{"compound": "Y2SSe2", "space_group": "Immm", "method": "HSE06", "calculated lowest direct bandgap [eV]": 2.409}